Computed values

crystal & space group & case & functional & substitutional energy [eV] \\
\hline
K₂Pt & Fm-3m, #225 & strontium-on-potassium substitution, 1 out of 16 & DFT (PBEsol) & -1.01 \\
Ga₄P₃As & Pm, #6 & aluminum-on-gallium substitution (site 1 of 4), 1 out of 16 & SevenNet-0 (machine-learned potential) & -0.15 \\
HMnNiO₃ & Cmc2₁, #36 & aluminum-on-manganese substitution, 1 out of 4 & r2SCAN+rVV10 & -2.65 \\
chalcopyrite AgGaSe₂ & - & cadmium-on-silver substitution, 1 out of 8 & r2SCAN meta-GGA & 0.31 \\